First-principles data

formula	symmetry	case	functional	work function [eV]
Ca-Ag-Ga compound CaAg$_{2}$Ga	R$\bar{3}$m	(10$\bar{1}$0) face, 7.8 Å film	DFT (PBEsol)	3.66